With transition-state theory on optB88-vdW//r²SCAN+rVV10, we obtain for the reaction Mo(PhEt)2 → Mo(PhEt)* + PhEt (Mo(PhEt)2 = bis(ethylbenzene)molybdenum) at a full inhibitor layer of acetylacetone (enol) (bound by Hacac + NH2* → C5H7O2* + NH3; 3.4 per nm²) on a-Si3N4 with an areal density of 4.3 per nm² for NH2 and 4.3 per nm² for NH (1.16 nm² periodic slab, gas held at 10 Pa) (remark: not checked against measurements; from a constrained structure, not a true saddle; its edge-sharing tetrahedra may be unusually reactive; one patch of a glass that a learned potential made; the final products' energy is unknown; the slab has a lower form; with estimated vibrations) a log10 of the net turnover frequency in s⁻¹ at 150 °C, neglecting competing reactions of -86.7, a log10 of the net turnover frequency in s⁻¹ at 250 °C, neglecting competing reactions of -70.8 and a log10 of the net turnover frequency in s⁻¹ at 350 °C, neglecting competing reactions of -60.0.

With transition-state theory on optB88-vdW//r²SCAN+rVV10, we obtain for the reaction O-[C4H12NSi]* + MoO2Cl2 → O-MoOCl2(O[C4H12NSi])* at a full inhibitor layer of bis(dimethylamino)dimethylsilane (bound by SiMe2(NMe2)2 + H* → SiC4H12N* + C2H7N; 2.1 per nm²) on amorphous SiO2 with 4.1 OH per 100 Å² of surface (1.45 nm² periodic slab, gas held at 10 Pa) (remark: not checked against measurements; one patch of a glass that a learned potential made; the product can fall back, so it assumes a further step that takes 1 s; the slab has a lower form; with estimated vibrations) a log10 of the net turnover frequency in s⁻¹ at 250 °C, neglecting competing reactions of -10.8, a log10 of the net turnover frequency in s⁻¹ at 400 °C, neglecting competing reactions of -10.7 and a log10 of the net turnover frequency in s⁻¹ at 550 °C, neglecting competing reactions of -11.2.

Calculations on the reaction Ru(dmbd)(CO)2* + H2 → Ru(dmbd)(CO)(H2)* + CO on HfO2 (amorphous, 6.7 OH/nm²) with the adsorbate from Ru(dmbd)(CO)3 → Ru(dmbd)(CO)2* + CO (1.19 nm² periodic slab, gas held at 10 Pa) with transition-state theory on HSE06-D3(BJ)//r²SCAN+rVV10 (remark: not checked against measurements; a higher saddle may lie on the way; one patch of a glass that a learned potential made; the ligand could probably leave far faster unaided; the precursor's own reaction is doubtful; the saddle covers only part of the step; with estimated vibrations) yield a log10 of the net turnover frequency in s⁻¹ at 150 °C, neglecting competing reactions of -11.2, a log10 of the net turnover frequency in s⁻¹ at 250 °C, neglecting competing reactions of -8.0, a log10 of the net turnover frequency in s⁻¹ at 350 °C, neglecting competing reactions of -5.8 and a log10 of the net turnover frequency in s⁻¹ at 450 °C, neglecting competing reactions of -4.2.

With transition-state theory on optB88-vdW//r²SCAN+rVV10, we obtain for the reaction C4H9* + H2 → C4H10 + H* at a full inhibitor layer of butanethiol (bound by BuSH → C4H9* + S* + ½ H2; 2.7 per nm²) on clean (110) facet of W (1.48 nm² periodic slab, gas held at 10 Pa) (remark: r2SCAN+rVV10 missed its lab check on layers' densities and losses; a higher saddle may lie on the way; the loss may only thin the layer) a log10 of the net turnover frequency in s⁻¹ at 150 °C, neglecting competing reactions of 0.3, a log10 of the net turnover frequency in s⁻¹ at 250 °C, neglecting competing reactions of 1.7, a log10 of the net turnover frequency in s⁻¹ at 350 °C, neglecting competing reactions of 1.9 and a log10 of the net turnover frequency in s⁻¹ at 450 °C, neglecting competing reactions of 2.1.